Simulation summary

Within r2SCAN+rVV10//rev-vdW-DF2, the reaction CH3C(O)O* → CH3CO* + O* on Ir(111) (remark: the same calculation in rev-vdW-DF2 missed its lab check) is found to have an activation barrier from the adsorbed reactant of 1.41 eV.

Within r2SCAN+rVV10//rev-vdW-DF2, the reaction AlH(N(CH3)3)* → Al(N(CH3)3)* + H* on Rh(111) (remark: the same calculation in rev-vdW-DF2 missed its lab check; the slab's lower magnetic state isn't used) is found to have an activation barrier from the adsorbed reactant of 0.06 eV.